Calculated properties

Calculations on Rb2Au3Tl (Pmma) (r²SCAN geometry, a < b < c setting) with PBEsol + Boltzmann transport with a constant mean free path (remark: the same calculation in r2SCAN missed its lab check; the mean Hall coefficient's sign depends on the scattering that is assumed; so anisotropic that a polycrystal's value can lie far from the mean) yield an ordinary Hall coefficient R_0 at 295 K in a weak field parallel to a (negative for electron-like carriers) of -96.7 ×10⁻¹⁰ m³/C, a low-field ordinary Hall constant at 295 K for a field applied along the b direction (positive if hole-like) of 50.8 ×10⁻¹⁰ m³/C, a low-field ordinary R_H (295 K, H ∥ c) of 28.8 ×10⁻¹⁰ m³/C and a directional mean of the ordinary Hall coefficient for ω_cτ ≪ 1 at 295 K (R_H < 0 for electrons) of -5.72 ×10⁻¹⁰ m³/C.
With r²SCAN, we obtain for a Ga atom (neighbours O at 1.85, 1.88, 1.89, 1.92 and 2.22 Å; nearest metal Ga at 2.80 Å; 4.99 Å from the defect) at an O vacancy (charge +1; the missing O was bonded to 3 Ga; nearest metals Ga at 1.6 Å, Ga at 2.8 Å, Ga at 2.9 Å, Ga at 3.2 Å and Ga at 3.3 Å) in amorphous Ga2O3 (remark: not checked against measurements; a learned potential made the glass; this method's Ga and In couplings were 30 to 70% too small in two measured radicals; the isotropic part lacks core polarization; this form is never the stable one in HSE06) a ⁶⁹Ga isotropic hyperfine coupling constant of 79.1 MHz, a ⁶⁹Ga hyperfine tensor principal component with the smallest absolute value of 76.8 MHz, a gallium-69 principal hyperfine parameter A of intermediate magnitude of 77.1 MHz and a largest-magnitude principal value of the ⁶⁹Ga hyperfine tensor of 83.4 MHz.
With PBEsol (partly with r2SCAN force constants) + T-matrix and Boltzmann transport, we obtain for Au replacing Zn (Au_Zn) in IGZO (R3m) (orientationally averaged, ordered configuration, 1×10²⁰ cm⁻³ defects in the +1 charge state, without scattering by free carriers) (remark: the same calculation in r2SCAN missed its lab check on dopants that give free carriers; the defect's scattering is probably a little low; the real, disordered material conducts heat much less well) a 200 K lattice thermal conductivity of 25.2 W/(m K), a 400 K lattice thermal conductivity of 12.3 W/(m K) and a 600 K lattice thermal conductivity of 8.22 W/(m K).
Calculations on a short-circuited Cu(111)/wurtzite Al0.75Y0.25N(0001)/Cu(111) capacitor (8-cation-plane alloy film, zigzag-chain minority-cation order, Cu (fcc) strained to match, abrupt contacts, single-domain state, planes indexed from the contact P points away from) with r2SCAN+rVV10 (remark: not checked against measurements) yield an average cation Bader charge in cation layer 1 of 2.28 e, an average cation Bader charge in cation layer 2 of 2.29 e, an average cation Bader charge in cation layer 3 of 2.29 e, an average cation Bader charge in cation layer 4 of 2.29 e, an average cation Bader charge in cation layer 5 of 2.29 e and an average cation Bader charge in cation layer 6 of 2.29 e.
With ωB97M-V//ωB97X-D3(BJ), we obtain for anion dissociation (CF2⁻ → CF + F⁻, gas phase) (remark: not checked against measurements) a reaction energy for dissociation at 0 K of 2.19 eV.
Calculations on the aqueous cleavage of the Sn-O bond of Sn(CH3)(OH)2-OSn(OH)2CH3 (a cluster model of a tin-oxo resist) by H2PO4⁻ (3 added explicit waters, c(etchant) = 1 mol/L, via initial addition of the new group to the metal) with ωB97M-V/C-PCM//B3LYP-D4 (remark: this method missed its lab check; in ωB97M-V/SMD it lies below a neighboring minimum, so is no barrier from that side; includes the metal's uptake of water; the metal may hold too few waters; forms with a further bridge, which can be much lower, were left out) yield a Gibbs energy ΔG of transition state 2 (transfer of hydrogen) relative to the infinitely separated reactants at 25 °C of -44.7 kJ mol⁻¹.
With RPBE on r2SCAN geometries, we obtain for silver impurity atoms dissolved in elemental tantalum (Im-3m) (remark: the same calculation in r2SCAN missed its lab check on differences between solutes) an equilibrium E_a for diffusion via vacancies, from the ground-state site of 3.64 eV.
With r2SCAN+rVV10//rev-vdW-DF2, we obtain for Ni(cyclo[CCHCHCHCH])(CH2CHCH2) adsorbed on Al/Ni-terminated NiAl(110) precovered with 12.8 Al per nm² (0.94 nm² cell) (remark: the same calculation in rev-vdW-DF2 missed its lab check on clean surfaces; the surface itself rearranges; an adsorbed state may be short-lived) a formation energy relative to Ni(s), CH4(g) and H2(g) of 9.15 eV and a ΔE_ads relative to the clean surface (positive = weaker adsorption) of -0.49 eV.